DFT results

Crystal, Space group, Functional, Result
monoclinic SrCrO(AsO4), C2/c, r2SCAN+U, mean combined spin moment of each Cr atom and the polarization it induces 3 Bohr magnetons
triclinic C12H12N6O4, P-1, r2SCAN+rVV10 shifted to the HSE06 gap, n(0) 1.76; ε∞ 3.11; real refractive index (589 nm) 1.81; static electronic birefringence 0.550; birefringence value (Δn) at λ = 589 nm 0.613; Abbe no. 22
monoclinic FrTaBr6, C2/c, r2SCAN+rVV10, Ta 5d electron count per atom (filled states) 3.4; Br 4p electron count per atom (filled states) 5.3; centre of gravity of the occupied Br 4p states with respect to the top of the valence band -1.53 eV
CuInTeS, I212121, r2SCAN+rVV10 shifted to the HSE06 gap, refractive index at 589 nm for light polarized along a 3.57; refractive index nb at 589 nm 3.57; refractive index for 589 nm light polarised parallel to the c-axis 3.33